DFT results

[PBEsol] RhNi7 in Fm-3m, -1.6% biaxial strain in the (001) plane: net magnetization = 0.65 μB/atom
[PBEsol] Cu2SnBi in P-3m1, P-3m1 order with 25% unlike pairs: cell volume per atom = 19.6 Å3/atom
[MACE-MPA-0 (machine-learned potential)] BeHgSi2As4 in I-4: cell volume per atom = 22.1 Å3/atom
[PET-OMat-S (machine-learned potential)] Zr4Se3S in C2: cell volume per atom = 19.7 Å3/atom